Calculated properties

1. RhCl(CO)2 on O-precovered Rh(211) (7.5 O/nm²), surface cell area 1.07 nm²: rev-vdW-DF2 (remark: the layer rearranges into a higher form than its reference, and a lower one may exist) shortest bond between an Rh atom of the adsorbate and an Rh atom of the surface 2.59 Å, shortest C–Rh bond length between adsorbate and surface 1.96 Å, shortest Cl–Rh bond length between adsorbate and surface 2.41 Å, adsorbate Rh–C bond length 2.02 Å, adsorbate C–O bond length 1.17 Å, adsorbate Rh–Cl bond length 2.48 Å